MgZn3S2Te2 (R3m, rhombohedral) | PBEsol | me*: 0.13 m₀